Calculated properties

Q: What does r2SCAN on HSE06 geometries give for a substitutional Al impurity at the In site next to a substitutional N impurity at the O site (Al$_\text{In}$–N$_\text{O}$) in bixbyite diindium trioxide (charge +2, spin 1/2, on the In site with 6 O at a mean 2.19 Å, about C1 symmetry, nucleus: In with 6 O at 2.13 to 2.36 Å, 3.34 Å from the atom with the most spin) (remark: the isotropic part lacks core polarization)?
A: The indium-115 isotropic HFC constant is 98.8 MHz and the axial component of the ¹¹⁵In hyperfine tensor, (A∥ − a$_{iso}$)/2 is 7.66 MHz.